We ran r2SCAN meta-GGA on CaSi3 [I4/mmm] and found that its volume is 19 Å³ per atom. We ran r2SCAN+rVV10 on In₂(SO₄)₃·5H₂O [P1̄, No. 2] and found that its volume is 11 Å³ per atom. When Sr₃Ir₂O₇ [P2/c, No. 13] is calculated with r2SCAN meta-GGA, the volume is 13 Å³ per atom. We ran r2SCAN meta-GGA on Ba4La2Cu7O15 [Cmmm] and found that its volume is 14 Å³ per atom. We ran r2SCAN meta-GGA on PbFCl-type terbium oxide chloride and found that its volume is 17 Å³ per atom. We ran r2SCAN meta-GGA on CoRh₄ [R3̄m, No. 166] and found that its volume is 13 Å³ per atom. We ran r2SCAN meta-GGA on TaVGaC [P6̄m2, No. 187] and found that its volume is 13 Å³ per atom. We ran r2SCAN meta-GGA on HfRuGa [P-62m] and found that its volume is 16 Å³ per atom. When KAlTe₂ [C2/c, No. 15] is calculated with r2SCAN+rVV10, the volume is 35 Å³ per atom. When ThNp₃S₄ [Cmmm, No. 65] is calculated with r2SCAN meta-GGA, the volume is 23 Å³ per atom. When Y₂HgO₄ [C2/m, No. 12] is calculated with r2SCAN meta-GGA, the volume is 15 Å³ per atom. When RbSrGeCl₅ [C2/c, No. 15] is calculated with r2SCAN+rVV10, the volume is 32 Å³ per atom. We ran r2SCAN meta-GGA on Sc3Ni2Ga7 [Cmmm] and found that its volume is 17 Å³ per atom. When CsKCaI₄ [I4mm, No. 107] is calculated with r2SCAN+rVV10, the volume is 48 Å³ per atom. When MgInPuCl6 [P-31c] is calculated with r2SCAN+U, the volume is 31 Å³ per atom. We ran r2SCAN+rVV10 on Ba₁₂Pt₅P [C2/m, No. 12] and found that its volume is 45 Å³ per atom.